Simulation summary

formula; symmetry; functional; a-axis length [Å]; c-axis length [Å]; mass per unit volume [g/cc]; average distance from each atom to its closest neighbor [Å]; smallest first-neighbour distance of zinc [Å]; maximum first-shell bond length around zinc [Å]
CdZn4S2Se3; R3m; HSE06 hybrid DFT; 4.013; 49.31; 4.890; 2.415; 2.340; 2.466